DFT results

hybrid DFT (HSE06) gives a F–Hf defect pair (FO–HfAl) in sapphire (Al2O3) (in its lowest form at each charge) (remark: not checked against measurements) a ΔE_f (q = 0) at a hydrostatic volume change ΔV/V_0 = -1.5% of 442 meV, a ΔE_f (q = 0) at a hydrostatic volume change ΔV/V_0 = +1.5% of -435 meV, a formation enthalpy change of the defect in charge state 0 with +2% equibiaxial strain in the (001) plane of -1077 meV, a strain-induced shift in formation energy for the lowest-energy defect orientation, uniaxial stress along [100], -1% strain, q = 0 of 164 meV and a strain-induced shift in formation energy for the lowest-energy defect orientation, uniaxial stress along [100], +1% strain, q = 0 of -202 meV.